formula; symmetry; case; functional; remark; result
In3PAs2; P-3m1; neutral P vacancy, 24-atom cell; HSE06; -; average DOS within approximately ±0.4 eV of the Fermi level 0.301 states/eV per atom
La4SnPTe2; P2/m; -; HSE06; -; average DOS within approximately ±0.4 eV of the Fermi level 0.287 states/eV per atom
Pt₅Zn₃; #65; -; r²SCAN; -; average DOS within approximately ±0.4 eV of the Fermi level 0.478 states/eV per atom
Rb₄Fe₂S₅; #2; Vac_{Fe}× (site 2 of 2), 44-atom host supercell; HSE06; not the ground state; "average DOS within approximately ±0.4 eV of the Fermi level 0.147 states/eV per atom; spin polarization near the Fermi level 54.10 %; total magnetic moment per cell 24 μ_B; max. atomic spin moment ms 3.594 μ_B"
CrMn2Si; Fm-3m; Cd substituting for Mn, 1 in 16; PBEsol; -; average DOS within approximately ±0.4 eV of the Fermi level 0.857 states/eV per atom
Au₅InGe; #123; Vac_{In}×, 28-atom host supercell; LDA; -; average DOS within approximately ±0.4 eV of the Fermi level 0.354 states/eV per atom
CeNiGa₆; #123; -; HSEsol; doubtful: a missing or small moment may come from starting with too little spin, or none; average DOS within approximately ±0.4 eV of the Fermi level 0.562 states/eV per atom
CaMg11Pd; P-1; neutral He interstitial, 26-atom cell; LAK; -; average DOS within approximately ±0.4 eV of the Fermi level 0.429 states/eV per atom
Sn₃Ge₅; #42; Sb_{Ge} (site 2 of 3), site fraction 1/20; PBEsol; -; average DOS within approximately ±0.4 eV of the Fermi level 0.150 states/eV per atom
hafnium indium carbide MAX phase; #194; Cᵢ×, 32-atom host supercell; PBEsol; -; average DOS within approximately ±0.4 eV of the Fermi level 0.361 states/eV per atom
hexagonal pentaniobium trisilicide; -; -; AM05; -; average DOS within approximately ±0.4 eV of the Fermi level 0.716 states/eV per atom
LiAgCu₄Ga₂S₈; #38; -; r²SCAN; -; average DOS within approximately ±0.4 eV of the Fermi level 0.619 states/eV per atom